At the GGA-PBE level, LiCaNi3In [P63mc] shows a formation enthalpy of -0.16 eV/atom.

According to r2SCAN+rVV10, AlGeSe [P6_3mc, #186] has a mass per unit volume of 4.09 g/cm3, an E_hull (compound itself excluded from the hull) of 13 meV atom⁻¹ and a cohesive energy E_c of 4.08 eV/atom.

At the r2SCANh level, MgCd3(O2)4 [R-3, #148] shows a calculated energy gap of 3.36 eV.

According to r²SCAN, AgBiOI2 [P4/nmm, #129] has an ion-clamped dielectric constant (r²SCAN) of 6.41.

According to r2SCAN+U+rVV10, NiHPO4·3H2O [P1, #1] has a mass per unit volume of 2.78 g/cm3.

At the r²SCAN level, Li2CaGe [F-43m, #216] shows a mean atomic volume of 20.1 Å³/atom.

According to r2SCAN+rVV10, Li2Ba3Cd2S6 [R-3m, #166] has a mean atomic volume of 26.0 Å³/atom.

According to r2SCAN+rVV10, KCuS [Cmcm] has a mass per unit volume of 2.82 g/cm3, an E_hull (compound itself excluded from the hull) of 12 meV atom⁻¹ and a cohesive energy E_c of 3.56 eV/atom.

According to r²SCAN, ZnVF4 [I41md] has a stabilisation energy of spiral magnetic order with respect to the lowest-energy collinear order of 0.0 meV per magnetic atom, a turn angle per unit length of the magnetic spiral of 0 ° per nm and an angular deviation δθ from collinearity for the nearest twisted spin pair in the magnetic spiral of 0.00 degrees.

According to HSE, Lu7Ag6F27 [P-6, #174] has a net magnetization of 0.00 μB per atom.

At the r²SCAN level, NaBaSb [F-43m, #216] shows a mean atomic volume of 41.5 Å³/atom.

At the r²SCAN level, Co6BP2 [P-62m, #189] shows a net magnetization of 0.61 μB per atom.

According to r2SCAN+U fit to orders, Monte Carlo, CoFeF6 [P-1, #2] (transition: Curie) has a Curie temperature from energy mapping of 405 K.

At the rev-vdW-DF2 level, La2SnI2 [R-3m, #166] shows a mass per unit volume of 5.45 g/cm3 and an E_hull (compound itself excluded from the hull) of -7 meV atom⁻¹.

According to r²SCAN, BiSI [I41md] has a net magnetization of 0.00 μB per atom.

According to r2SCAN+rVV10, BiCdO2I [I4mm, #107] has a mean atomic volume of 20.4 Å³/atom.